crystal	case	method	remark	average first-shell distance around rhenium [angstrom]	distance from Re to its closest neighboring atom [angstrom]	largest first-shell Re–neighbor separation [angstrom]	Re displacement from the substitutional site [angstrom]	mean radius R1 of the replaced atom's first coordination shell in the dopant-free host [angstrom]
Re-substituted InGaZnO4 (R3m, 11.1% of the Ga sublattice, 1.4×10²¹ cm⁻³)	Ga and Zn in separate layers, periodic neutral dopants, undoped r2SCAN lattice, site symmetry m	DFT (r2SCAN)	not checked against measurements; the cell's shape limits the site symmetry; another form is close in energy, and other methods may prefer it	2.054	2.000	2.218	0.28	1.932